Compound & Symmetry & System & Theory & Remark & Result \\
\hline
a-GeSe & - & reaction Ge-Ge + CH3OH → Ge-OCH3 + H-Ge of one molecule with one Ge-Ge bond, at one 2.52 Å bond picked for a low transition state and for a low product, with the attacked Ge bonded to 3 Se and 1 Ge, and the leaving Ge to 2 Se and 2 Ge at angles of 96°, 102° and 140° to the bond, at the transition state & r2SCAN+rVV10 & a learned potential made the glass; other bonds change too; a higher saddle may lie on the way & q_Bader(attacked Ge) 1.26 e; atoms-in-molecules (AIM) net charge of the leaving germanium 0.53 e; Bader charge of the oxygen from the molecule -1.17 e; net atomic charge of the transferred H from Bader analysis 0.21 e \\
atomic hydrogen adsorbed on iridium (211) with boron preadsorbed at 3.7 atoms/nm² & - & 1.09 nm² cell & rev-vdW-DF2 & - & net Bader charge of the adsorbate -0.14 e; work function shift upon adsorption 0.00 eV; highest harmonic vibrational frequency of the adsorbate 1428 cm⁻¹ \\
isolated Co adatom on Cu(110) under 3% biaxial compressive strain & - & - & RPBE & the same calculation in r2SCAN+rVV10 missed its lab check on metal adatoms & adsorption energy relative to the free atom (negative = bound) -2.986 eV \\
amorphous multicomponent oxide with In, Ga and Zn cations in a mole ratio of 1:3:2 & - & O atom (bonded to 2 Ga and 1 Zn; 3.60 Å from the defect) at an O vacancy (charge 0; the missing O was bonded to 1 Ga and 3 Zn; nearest metals Zn at 1.2 Å, Ga at 1.4 Å, Zn at 3.0 Å, Zn at 3.2 Å and Ga at 3.2 Å) & HSE06 on r2SCAN geometries & such values missed their lab check; a learned potential made the glass; includes a lasting rearrangement of the glass & ¹⁷O C_Q -4.28 MHz \\
amorphous multicomponent oxide with In, Ga and Zn cations in a mole ratio of 4:1:1 & - & In atom (bonded to 5 O and 1 H; to 6 O without the defect; 2.19 Å from the defect) at an O vacancy holding one H (charge +1; as H on metal; the missing O was bonded to 3 In; nearest metals In at 2.1 Å, In at 2.3 Å, In at 2.5 Å, In at 3.1 Å and In at 3.2 Å) & r²SCAN & not checked against measurements; a learned potential made the glass; without the cell's charged background, about 0.2 eV higher per unit of positive charge; with the core hole its sign may differ & initial-state ΔBE(In 1s) vs. the In mean in the defect-free film 0.50 eV; initial-state In 1s core-level binding energy shift relative to the same atom in the defect-free structure 0.49 eV \\
pristine TiN (100) facet & - & surface Ti atom (bonded to 5 N, and to N of the adsorbate; 0.4 Å above the adsorbate-free surface's top heavy atom) beside intact adsorbed NH, coverage 0.86 per nm² & r2SCAN+rVV10 & a bond of the surface opens & smallest bonded Ti–N distance 2.19 Å; Ti-N bond length (max) 2.61 Å; d(Ti–N_ads) 1.71 Å \\
acetylacetone (enol) adsorbed on AlN(10-10), with one OH on each top Al and one H on each top N & - & coverage 1.08 per nm², intact & r2SCAN+rVV10 & the surface is metastable, as it has a lower form & surface deformation energy 0.13 eV; molecular deformation energy on adsorption 0.02 eV; interaction energy (E_int) of the distorted fragments, adsorbate and surface -0.84 eV; dispersion component of the adsorption energy from the nonlocal correlation functional -0.36 eV \\
3C-SiC & F-43m & Al on Si's site next to C on Si's site, in its lowest form at each charge & r²SCAN & not checked against measurements & lowest principal elastic dipole moment at charge -1 and E_F = E_v (positive sign: defect expands the lattice) -9.4 eV; elastic dipole tensor, middle principal component, q = -1, E_F at VBM, positive if the defect expands the lattice -8.6 eV; highest elastic dipole principal value for the defect with charge -1, Fermi level at the top of the valence band (expansion positive) -7.4 eV \\
CoSi (cobalt monosilicide) & P2_13 & boron interstitial migration & r2SCAN+rVV10 on rescaled r2SCAN geometries & not checked against measurements & migration energy for three-dimensional diffusion excluding zero-point energy 1.66 eV; energy barrier to diffusion in 3D with zero-point vibrational energy from r2SCAN 1.62 eV \\
HfSiO4 & I41/amd & vanadium (V, which isn't a vacancy) on Hf's site, in its lowest form at each charge & HSE06 & the supercell may bias an open shell's anisotropy; not checked against measurements & ΔE^f (q = -1, E_F = E_v, hydrostatic, ΔV/V_0 = -1.5%) -52 meV; ΔE^f (q = -1, E_F = E_v, hydrostatic, ΔV/V_0 = +1.5%) 37 meV; strain-induced shift in formation energy under -2% in-plane biaxial strain on (001), q = -1, E_F = E_VBM -194 meV; strain-induced shift in formation energy under +2% in-plane biaxial strain on (001), q = -1, E_F = E_VBM 72 meV; strain-induced shift in formation energy for the lowest-energy defect orientation, uniaxial stress along [100], -1% strain, q = -1, E_F = E_VBM -62 meV; strain-induced shift in formation energy for the lowest-energy defect orientation, uniaxial stress along [100], +1% strain, q = -1, E_F = E_VBM 5 meV \\
gaseous CoCp(CO)(NMe3)⁺ & - & doublet, cation of: carbonyl(cyclopentadienyl)(trimethylamine)cobalt & ωB97X-D3(BJ) & - & Co partial atomic charge (Hirshfeld) 0.18 e; Hirshfeld partial charge on the cyclopentadienyl (Cp) ligand 0.26 e; net Hirshfeld charge on coordinated CO 0.14 e; net Hirshfeld charge on the coordinated trimethylamine 0.42 e; Hirshfeld spin population ρ_spin(Co) 0.97; total Hirshfeld spin population of the C5H5 fragment 0.02 \\
amorphous Na2Si2O5 & - & one H2 molecule, at one cell's bottleneck, in a ring of 2 Na, 3 Si and 5 O atoms, centred 1.74 Å from the nearest atom of the undisturbed glass, closest contact H to O 2.01 Å & transition-state theory on r2SCAN+rVV10 & not checked against measurements; a learned potential made the glass; bonds of the glass change; uncertain by an order of magnitude or more; a real film may be far more permeable & log_10 of the 25 °C dilute-gas permeability through that cell, expressed in mol s⁻¹ m⁻¹ Pa⁻¹ -25.5; log_10 of the 200 °C dilute-gas permeability through that cell, expressed in mol s⁻¹ m⁻¹ Pa⁻¹ -21.0; log_10 of the 400 °C dilute-gas permeability through that cell, expressed in mol s⁻¹ m⁻¹ Pa⁻¹ -18.8 \\
TS2 of H2O2-mediated oxidation of the Ga-P bond in the Ga(OH)2(H2O)-PH2 cluster (GaP model) in aqueous solution & - & 1 further explicit water, etchant at 1 mol/L, multistep oxidation; at this point: 3 H transfers & B3LYP-D4/C-PCM & - & Ga–P_LG distance (LG: leaving group) 2.368 Å; imaginary frequency magnitude 1148 cm⁻¹ \\
AlAs (aluminum arsenide) & F-43m & in compression along [100], other stresses relaxed & r²SCAN & - & (V − V_0)/V_0 at 12% strain in compression -4.0 %; (V − V_0)/V_0 at 14% strain in compression -4.7 %; (V − V_0)/V_0 at 16% strain in compression -5.4 %; (V − V_0)/V_0 at 18% strain in compression -6.2 %; (V − V_0)/V_0 at 20% strain in compression -7.1 %; (V − V_0)/V_0 at 22% strain in compression -8.0 % \\
amorphous multicomponent oxide with In, Ga and Zn cations in a mole ratio of 3:1:1 & - & In atom (neighbours O at 2.03, 2.24, 2.28, 2.33 and 2.33 Å; H at 1.86 Å; nearest metal Ga at 3.15 Å; 1.86 Å from the defect) at interstitial H (charge -1; as H on metal; nearest metals In at 1.9 Å, In at 1.9 Å, Ga at 3.2 Å, Ga at 3.3 Å and Ga at 3.3 Å) & r²SCAN & not checked against measurements; a learned potential made the glass; usually not the lowest form at this charge; without the cell's charged background, about 0.2 eV higher per unit of positive charge; with the core hole its sign may differ & initial-state ΔBE(In 1s) vs. the In mean in the defect-free film 0.15 eV; initial-state In 1s core-level binding energy shift relative to the same atom in the defect-free structure 0.00 eV \\
C & Fd-3m & Pd on C's site, net spin 1 μB at charge +1 and 2 μB at charge 0 & DD-r2SCAN & the spin is unsure; such values missed their lab check & relaxation energy in charge state +1, from the equilibrium geometry of charge state 0 0.26 eV; Huang–Rhys factor in charge state +1, starting from the geometry of charge state 0 7.7; 1D effective phonon energy ħΩ, charge +1, +1/0 CCD 34 meV; relaxation energy in charge state 0, from the equilibrium geometry of charge state +1 0.24 eV; Huang–Rhys factor in charge state 0, starting from the geometry of charge state +1 7.2; 1D effective phonon energy ħΩ, charge 0, +1/0 CCD 33 meV \\
monoclinic zirconia & - & point defect Sn_Zr, charge -1, spin 1/2, about C1 symmetry, nucleus: O with 3 Zr at 2.13 to 2.21 Å and 1 Sn at 2.32 Å, 2.32 Å from the atom with the most spin & HSE06 & this charge is never the stable one & smallest-magnitude principal value of the ¹⁷O hyperfine tensor -89.8 MHz; ¹⁷O A-tensor eigenvalue of intermediate magnitude -90.2 MHz; ¹⁷O HFC principal value A_ii (greatest in magnitude) -123 MHz; core correction A_1c to the ¹⁷O Fermi-contact hyperfine coupling 7.83 MHz \\
α-cristobalite SiO2(101) surface with 4.9 single silanol groups per nm² & - & band of the Si-O stretch of OH bonded to Si (mixed with the bend of OH bonded to Si; motion of the slab's own bonds; 5 modes per cell) at the reacting site before the step O-H* + SiH3(NiPr2) → O-SiH3* + HNiPr2, 1.6 nm² cell & GGA-PBEsol & not checked against measurements & IR intensity per cell from the dynamic dipole normal to the surface 300 km/mol \\
the aqueous cleavage of the Ti-O bond of Ti(OH)3-OTi(OH)3 (a cluster model of TiO2) by HF & - & 4 further explicit waters, etchant at 1 mol/L, a path on which the metal first binds the new group & r2SCAN-D4/SMD//B3LYP-D4 & this method missed its lab check; the metal has fewer neighbors than in many solids, so may react far more easily than its film; the metal may hold too few waters; ωB97M-V's barriers on metals are below measured ones; forms with a further bridge, which can be much lower, were left out & ΔG‡(25 °C, largest rise from reactants or any earlier minimum) 48.9 kJ mol⁻¹; decadic logarithm of the Eyring–Polanyi rate per bond in s⁻¹ at 25 °C with etchant at 1 mol dm⁻³ 4.2 \\
bare Si(100), with buckled dimers (p(2×2)) & - & one impact of a neutral 75 eV Ar atom, incident along the normal, aimed at a point 0.1 Å from the middle of the widest gap between the top atoms, on a line that passes 2.00 Å from Si 1.4 Å below the top and 0.10 Å from Si 2.7 Å below the top, slab at 0 K, at the moment of the greatest force on the projectile & r2SCAN molecular dynamics & the slab is thin for this impact; one trajectory, not a mean & depth of the projectile relative to the highest host atom (positive below, negative above) 1.67 Å \\
tetragonal rutile tin dioxide & - & (In_Sn + In_Sn) complex, charge 0, spin 1, about Cs symmetry, nucleus: Sn with 6 O at 2.05 to 2.08 Å, 7.4 Å from the atom with the most spin, mean of 2 alike & r2SCAN on HSE06 geometries & the isotropic part lacks core polarization & ¹¹⁹Sn isotropic hyperfine parameter 15.1 MHz; anisotropic ¹¹⁹Sn hyperfine coupling constant b (A∥ = a + 2b) -0.31 MHz \\
N on O's site with added H near the interface of amorphous Al2O3 on amorphous InGaZn4O7 & - & 2.2 Å into the amorphous InGaZn4O7 from interface 1 & HSE06 & one site in one model; not checked against measurements & binding energy (positive if bound) relative to interstitial H 6.9 Å into the amorphous InGaZn4O7, Fermi level at the CBM of amorphous InGaZn4O7 0.58 eV \\
acetic acid-assisted hydrolysis of the Si-N bond of Si(NHSiH3)2(OH)-NHSiH3 (a cluster model of silicon nitride) in aqueous solution & - & 3 further explicit waters, etchant at 1 mol/L, associative path & ωB97M-V/C-PCM//B3LYP-D4 & this method missed its lab check; ωB97M-V's Si-N barriers are far below those from measured etch rates & ΔG‡(25 °C, largest rise from reactants or any earlier minimum) 70.1 kJ mol⁻¹; decadic logarithm of the Eyring–Polanyi rate per bond in s⁻¹ at 25 °C with etchant at 1 mol dm⁻³ 0.5 \\
CdSe (cadmium selenide) & F-43m & in shear on (111) along [11-2], other stresses relaxed & GGA-PBEsol & - & τ_true at shear strain γ = 21% 1.49 GPa; τ_true at shear strain γ = 24.5% 1.60 GPa; τ_true at shear strain γ = 28% 1.70 GPa; τ_true at shear strain γ = 31.5% 1.78 GPa; τ_true at shear strain γ = 35% 1.85 GPa; τ_true at shear strain γ = 38.5% 1.92 GPa \\